DFT results

decomposition step of surface-bound cyclic CCCH2CH2CCCH2CH to cyclic CCCH2CH2CCCHCH plus adsorbed H on Ru(0001) by harmonic transition-state theory on rev-vdW-DF2 (remark: this method missed its lab check on barriers) -> decadic logarithm of the forward rate coefficient in s⁻¹ at 200 °C 7.5, decadic logarithm of the forward rate coefficient in s⁻¹ at 300 °C 8.6, decadic logarithm of the forward rate coefficient in s⁻¹ at 400 °C 9.3, log10 of the reverse rate coefficient in s⁻¹ per surface site at 300 °C, for unit coverages of the reacting species 4.9
H-transfer step from adsorbed CH3CH2CH3 to the Rh(111) surface, CH3CH2CH3* → CH3CH2CH2* + H* by harmonic transition-state theory on rev-vdW-DF2 (remark: this method missed its lab check on barriers) -> decadic logarithm of the forward rate coefficient in s⁻¹ at 200 °C 7.1, decadic logarithm of the forward rate coefficient in s⁻¹ at 300 °C 8.0, decadic logarithm of the forward rate coefficient in s⁻¹ at 400 °C 8.7, log10 of the reverse rate coefficient in s⁻¹ per surface site at 300 °C, for unit coverages of the reacting species 8.4, log10 of the reactive sticking coefficient at 300 °C -3.6
elementary step MoO2I2* + Al* → MoO2I* + AlI* on Mo(110) by harmonic transition-state theory on optB88-vdW//rev-vdW-DF2 (remark: the same calculation in rev-vdW-DF2 missed its lab check on barriers) -> log10 of the forward rate coefficient in s⁻¹ per surface site at 200 °C, for unit coverages of the reactants 5.2, log10 of the forward rate coefficient in s⁻¹ per surface site at 300 °C, for unit coverages of the reactants 6.6, log10 of the forward rate coefficient in s⁻¹ per surface site at 400 °C, for unit coverages of the reactants 7.5
the reaction AlH(Me-amd)* → AlH* + Me-amd* on Al-terminated θ-CuAl2(001), Me-amd: N,N'-dimethylacetamidinate by harmonic transition-state theory on rev-vdW-DF2 (remark: this method missed its lab check on barriers) -> decadic logarithm of the forward rate coefficient in s⁻¹ at 200 °C 8.4, decadic logarithm of the forward rate coefficient in s⁻¹ at 300 °C 9.5, decadic logarithm of the forward rate coefficient in s⁻¹ at 400 °C 10.2, log10 of the reverse rate coefficient in s⁻¹ per surface site at 300 °C, for unit coverages of the reacting species 8.1